formula; symmetry; method; result
cubic perovskite lead hafnate; -; WC; m_e* 0.26 mₑ
CsCl-type cesium bromide; Pm-3m; LDA; mean atomic volume 35.2 Å^3/atom